First-principles data

Formula & System & Functional & Remark & Result \\
\hline
O-modified W(110) (7.1 O nm⁻² added to the bare surface) & recoil ejection of O from the surface, kick along the outward normal to the O atom, which has 3 O-W bonds to the surface and is outermost, 0.85 nm² cell at 0 K, one trajectory after a recoil of 7.773 eV & r2SCAN molecular dynamics & - & magnetic moment within the O's atomic spheres (at 5.77 fs) 0.00 μB; magnetic moment within the O's atomic spheres (at 12.93 fs) 0.00 μB; magnetic moment within the O's atomic spheres (at 23.18 fs) 1.07 μB; magnetic moment within the O's atomic spheres (at 34.53 fs) 1.26 μB; magnetic moment within the O's atomic spheres (at 51.78 fs) 1.39 μB \\
bare amorphous InGaZnO4 & recoil ejection of O from the surface, kick along the outward normal to the O atom, which has 1 O-In and 1 O-Ga bonds to the surface and is outermost, 1.16 nm² cell at 0 K, one trajectory after a recoil of 6.035 eV & r2SCAN molecular dynamics & a learned potential made the glass & magnetic moment within the O's atomic spheres (at 6.61 fs) 0.00 μB; magnetic moment within the O's atomic spheres (at 15.31 fs) 0.00 μB; magnetic moment within the O's atomic spheres (at 27.83 fs) 1.27 μB; magnetic moment within the O's atomic spheres (at 44.16 fs) 1.41 μB; magnetic moment within the O's atomic spheres (at 62.16 fs) 1.49 μB \\
α-quartz SiO2(0001) with 9.7 F per nm² & recoil ejection of O from the surface, kick along the outward normal to the O atom, which has 2 O-Si bonds to the surface and lies 1.87 Å below the highest atom, 1.44 nm² cell at 0 K, one trajectory after a recoil of 12.62 eV & r2SCAN molecular dynamics & - & magnetic moment within the O's atomic spheres (at 69.94 fs) 1.58 μB; magnetic moment within the O's atomic spheres (at 90.94 fs) 1.57 μB; magnetic moment within the O's atomic spheres (at 114.94 fs) 1.57 μB \\
bare amorphous HfO2 & recoil ejection of O from the surface, kick along the outward normal to the O atom, which has 2 O-Hf bonds to the surface and is outermost, 1.19 nm² cell at 0 K, one trajectory after a recoil of 10.46 eV & r2SCAN molecular dynamics & a learned potential made the glass & magnetic moment within the O's atomic spheres (at 63.8 fs) 1.32 μB \\
bare (100)-oriented MgO surface & recoil ejection of O from the surface, kick along the outward normal to the O atom, which has 5 O-Mg bonds to the surface and is outermost, 1.41 nm² cell at 0 K, one trajectory after a recoil of 11.16 eV & r2SCAN molecular dynamics & - & magnetic moment within the O's atomic spheres (at 49.08 fs) 1.06 μB; magnetic moment within the O's atomic spheres (at 60.08 fs) 1.11 μB \\
rearranged form of bare β-Ga2O3(010) & recoil ejection of O from the surface, kick along the outward normal to the O atom, which has 2 O-Ga bonds to the surface and is outermost, 1.37 nm² cell at 0 K, one trajectory after a recoil of 8.276 eV & r2SCAN molecular dynamics & - & magnetic moment within the O's atomic spheres (at 73.04 fs) 1.46 μB \\